DFT results

Q: What does r²SCAN+D3(BJ)-ATM give for a neutral vacant Sn site (Va(Sn)) in a sheet of copper tin chloride (Cu₂SnCl₆) (vs. pure elements, 36 atoms/cell) (remark: doubtful: it includes the strain energy of another functional's geometry)?
A: The ΔE_f is 2.35 eV.

Q: What does rMS-RPBEl give for a neutral H interstitial defect (Hᵢ) in V-Pt compound V₁₅Pt [No. 221] (supercell of 32 atoms, under vanadium-rich conditions) (remark: doubtful: it includes the strain energy of another functional's geometry)?
A: The ΔE_f is -0.18 eV.

Task: estimate the PBEsol+D3(BJ) result for a neutral vacant Cs site (Va(Cs)) in cesium lanthanum telluride (CsLaTe₂) [No. 194] (vs. pure elements, 32 atoms/cell) (remark: doubtful: it includes the strain energy of another functional's geometry).
Answer: ΔE_f 3.90 eV

Q: What does r²SCAN give for a neutral S interstitial (Sᵢ) in Cd₃SSe₅Zn₃ [No. 1] (vs. pure elements, 24 atoms/cell)?
A: The ΔE_f is 1.57 eV.

Task: estimate the AM05 result for a neutral Te vacancy (next to 6 In) in In2Ga2STe3 [R3m] (32-atom cell, from the pure elements) (remark: doubtful: it includes the strain energy of another functional's geometry).
Answer: ΔE_f 1.36 eV

Q: What does GGA-PBEsol give for a neutral H interstitial in Cs2Hg3Ge2S8 [P-1] (30-atom cell, from the pure elements)?
A: The ΔE_f is 1.15 eV.

Q: What does MACE-MPA-0 (machine-learned potential) give for a neutral La-on-Sc antisite (La(Sc)) in La-Sc-Zn compound LaSc₂Zn [No. 123] (vs. pure elements, 32 atoms/cell)?
A: The ΔE_f is 0.07 eV.

Task: estimate the HSE result for a neutral vacant S site (Va(S)) in zirconium silver sulfide (Zr₂AgS₄) [No. 141] (vs. pure elements, 28 atoms/cell) (remark: doubtful: it includes the strain energy of another functional's geometry).
Answer: ΔE_f 3.27 eV

Q: What does GGA-PBEsol give for a neutral As vacancy (site 2 of 2) in YScAs2O8 [I-4m2] (36-atom cell, from the pure elements)?
A: The ΔE_f is 8.19 eV.

Q: What does AM05 give for a neutral vacant Rb site (Va(Rb)) in cesium rubidium sodium selenide (CsRbNa₂Se₂) [No. 99] (vs. pure elements, 24 atoms/cell) (remark: doubtful: it includes the strain energy of another functional's geometry)?
A: The ΔE_f is 2.50 eV.

Task: estimate the GGA-PBEsol result for a neutral Mn-on-Ac antisite (Mn(Ac)) in actinium zinc manganese oxide (Ac₂ZnMnO₆) [No. 12] (vs. pure elements, 30 atoms/cell).
Answer: ΔE_f 6.61 eV

Task: estimate the PET-OMat-S (machine-learned potential) result for a neutral Ag vacancy (site 1 of 3) in Ba2Ag4BiAs3 [P-4m2] (30-atom cell, from the pure elements).
Answer: ΔE_f 0.54 eV